Calculated properties

Crystal	Space group	Functional	Remark	Highest-frequency Γ mode without LO–TO splitting [1/cm]
rhombohedral OsNbLi2O6	R3	SevenNet-0 (machine-learned potential)	without LO-TO splitting	751